Calculated properties

Cs₄SnO₄ [C2/c] by DFT (PBE) -> density 4.785 g/cm³, mean distance to the nearest neighbour 2.424 Å, lattice constant a 7.536 Å, lattice constant b 13.48 Å, lattice constant c 10.26 Å, β of the conventional cell 107.8 °